Li/Si co-substituted AlN in the layered hexagonal phase, kept flat, with cation-site fractions of 12.5% and 25%, respectively, fully relaxed, single Al30Si12Li6N48 SQS; r2SCAN+rVV10; average effective coordination number of N: 4.3; mean bond distance of N to its bonded neighbours: 1.901 Å
Sr/Ti co-doped rocksalt AlN with 4.17% Sr and 4.17% Ti on the cation sites, fully relaxed, single Al44Sr2Ti2N48 SQS; r2SCAN+rVV10; average effective coordination number of N: 5.7; mean bond distance of N to its bonded neighbours: 2.037 Å
Be/Si co-substituted AlN in the layered hexagonal phase, kept flat, with cation-site fractions of 25% and 25%, respectively, fully relaxed, single Al24Be12Si12N48 SQS; r2SCAN+rVV10; average effective coordination number of N: 3.9; mean bond distance of N to its bonded neighbours: 1.838 Å
Mg/Zr co-substituted GaN in the layered hexagonal phase, kept flat, with cation-site fractions of 8.33% and 8.33%, respectively, in-plane lattice fixed to that of wurtzite (0001) at -2% biaxial strain, one Ga40Mg4Zr4N48 special quasirandom structure; r2SCAN+rVV10; average effective coordination number of N: 3.1; mean bond distance of N to its bonded neighbours: 1.847 Å